Simulation summary

Crystal  Space group  System  Method  Remark  Result
Rb4AlGa3Si2Ge2  No. 44  -  SCAN  doubtful: it includes the strain energy of another functional's geometry  formation energy referenced to the P-6m2 phases of Rb2Ga2SiGe and Rb2Al2SiGe -0.344 meV per atom
ReFePd  No. 156  with the lattice vectors of ReFeNi  PBEsol  without LO-TO splitting  highest optical phonon frequency at Γ 365 cm⁻¹
Sr3PdAs4  No. 71  -  LDA  -  formation energy per atom -0.98 eV per atom
MgAs2O6  C2/m  -  HSE06  -  calculated electronic band gap 4.62 eV